{"formula": "the gas-phase reaction Ga(iPr)Cl2 → GaHCl2 + propene", "xc": "CCSD(T)//PBE0-D3(BJ)", "remark": "the same calculation in ωB97M-V missed its lab check", "enthalpy of activation, ΔH‡, at T = 298 K for one step [kJ/mol]": 194.5}
{"formula": "gas-phase ligand-exchange reaction AlH(CH3)2 + SiH2I2 → AlH(CH3)I + SiH2ICH3", "xc": "ωB97M-V//ωB97X-D3(BJ)", "remark": "not checked against measurements", "ΔH‡(298 K) relative to separated reactants on the singlet surface [kJ/mol]": 72.9}
{"formula": "gas-phase reaction AlH(N(CH3)2)2 → AlH2(N(CH3)2) + CH3NCH2", "xc": "optB88-vdW//PBE0-D3(BJ)", "remark": "the same calculation in ωB97M-V missed its lab check on main-group barriers", "ΔH‡ at 298 K for one step [kJ/mol]": 157.3}
{"formula": "gas-phase reaction Mo((CH3)3CN)2Cl2 → Mo((CH3)3CN)(NH)Cl2 + CH3C(CH2)CH3", "xc": "RPBE//PBE0-D3(BJ)", "remark": "the same calculation in ωB97M-V missed its lab check on main-group barriers", "ΔH‡ at 298 K for one step [kJ/mol]": 209.0}
{"formula": "gas-phase reaction AsH2I → AsH + HI", "xc": "PBE0-D3(BJ)//ωB97M-V", "remark": "not checked against measurements; the products need a change of spin", "enthalpy of activation, ΔH‡, at T = 298 K for one step [kJ/mol]": 208.3}
{"formula": "gas-phase reaction GeEt4 + HF → GeEt3F + C2H6", "xc": "ωB97M-V//PBE0-D3(BJ)", "remark": "not checked against measurements; the barrier from the reactants' complex may be much higher", "single-step enthalpy barrier at 298 K from separated reactants [kJ/mol]": 140.3, "Gibbs free energy of activation at 298 K and 1 bar (one step, relative to separated reactants) [kJ/mol]": 181, "Gibbs free energy of activation at 500 K and 1 bar (one step, relative to separated reactants) [kJ/mol]": 208, "Gibbs free energy of activation at 700 K and 1 bar (one step, relative to separated reactants) [kJ/mol]": 235}
{"formula": "gas-phase reaction SiBr2(CH3)2 → SiBr(CH2)(CH3) + HBr", "xc": "ωB97M-V//PBE0-D3(BJ)", "remark": "this method missed its lab check on main-group barriers; the saddle lies below the separated products", "ΔH‡ at 298 K for one step [kJ/mol]": 316.4}
{"formula": "gas-phase reaction MoOCl4 + Si(NH2)(OSiH3)3 → MoO(NHSi(OSiH3)3)Cl3 + HCl", "case": "second reactant: a molecular model of an amino group on oxide; surface modeled: silicon oxynitride", "xc": "ωB97M-V//ωB97X-D3(BJ)", "remark": "not checked against measurements", "ΔH‡(298 K) relative to separated reactants on the singlet surface [kJ/mol]": 15.7}
{"formula": "gas-phase reaction AlCpI2 → AlCp + I2", "xc": "optB88-vdW//PBE0-D3(BJ)", "remark": "the same calculation in ωB97M-V missed its lab check on main-group barriers; the saddle lies below the separated products; a bond opens before this saddle, over an unknown barrier", "ΔH‡ at 298 K for one step [kJ/mol]": 229.7}
{"formula": "gas-phase ligand-exchange reaction WOF4 + Si2H6 → WH(O)F3 + SiH3SiH2F", "xc": "r2SCAN-D4//ωB97X-D3(BJ) (ωB97X-V for some structures)", "remark": "not checked against measurements", "ΔH‡(298 K) relative to separated reactants on the singlet surface [kJ/mol]": 80.1}
{"formula": "the gas-phase reaction GaCl2(NHtBu) → GaCl2(NH2) + Me2C=CH2", "xc": "PBE0-D3(BJ)", "remark": "not checked against measurements", "enthalpy of activation, ΔH‡, at T = 298 K for one step [kJ/mol]": 277.8, "Δ‡S (one step, 298 K, 1 bar) [J/(mol K)]": 6}
{"formula": "gas-phase reaction Al(iPr-amd)I2 → Al(CH3)I2 + CH3CH(CH3)NCNCH(CH3)CH3", "case": "iPr-amd: N,N'-diisopropylacetamidinate", "xc": "r2SCAN-D4//PBE0-D3(BJ)", "remark": "the same calculation in ωB97M-V missed its lab check on main-group barriers; the saddle lies below the separated products; a bond opens before this saddle, over an unknown barrier", "ΔH‡ at 298 K for one step [kJ/mol]": 234.7}
{"formula": "Pt(CH3)2(CO)2 + HCl → PtH(CH3)2Cl(CO)2 (gas phase, oxidative addition)", "xc": "PBE0-D3(BJ)//ωB97X-D3(BJ)", "remark": "the same calculation in ωB97M-V missed its lab check on activation energies", "ΔH‡(298 K) relative to separated reactants on the singlet surface [kJ/mol]": 155.3}
{"formula": "gas-phase proton-transfer reaction TiF4 + HCl → TiClF3 + HF", "xc": "ωB97M-V//ωB97X-D3(BJ)", "remark": "this method missed its lab check on activation energies", "ΔH‡(298 K) relative to separated reactants on the singlet surface [kJ/mol]": 50.6}
{"formula": "the gas-phase reaction Sc(OMe)3 → ScH(OMe)2 + HCHO", "xc": "PBE0-D3(BJ)", "remark": "not checked against measurements; the saddle lies below the separated products", "enthalpy of activation, ΔH‡, at T = 298 K for one step [kJ/mol]": 192.1, "Δ‡S (one step, 298 K, 1 bar) [J/(mol K)]": -12}
{"formula": "the gas-phase reaction BBr3 + H2S → BBr2(SH) + HBr", "xc": "r2SCAN-D4//PBE0-D3(BJ)", "remark": "not checked against measurements; the barrier from the reactants' complex may be much higher", "single-step enthalpy barrier at 298 K from separated reactants [kJ/mol]": 49.7}